| Compound | Space group | Method | Remark | Alloy formation enthalpy from the R3m parent compounds BiSb3Se3Te3 and BiSb3S3Te3 [meV atom⁻¹] |
|---|---|---|---|---|
| BiSb3SeS2Te3 | Cm | LDA | doubtful: it includes the strain energy of another functional's geometry | -1.753 |